DFT results

Calculations on a C–Cl defect pair (C_Si–Clᵢ) in diamond cubic silicon (space group Fd-3m, no. 227) (charge +1, C1 symmetry, local vibrational mode: the 2nd highest of 3, mainly a stretch of Si-C) with r2SCAN yield a harmonic vibrational wavenumber of 590 cm⁻¹, a vibrational wavenumber in the harmonic approximation using a cell with 64 sites and a single k point of 603 cm⁻¹, a harmonic wavenumber ν̃ with the defect's carbon-12 atom replaced by carbon-13 of 572 cm⁻¹ and a harmonic vibrational frequency with silicon-30 substituted for silicon-28 at a site 2.01 Å from the defect's carbon atom of 588 cm⁻¹.